First-principles data

1. TiTa (space group Pmmn): WC DOS within ~0.2 eV of E_F 1.415 states/eV per atom
2. Pb2Cd2SnSe5 (space group P-1), at 3 GPa: r²SCAN V/N 25 Å³ per atom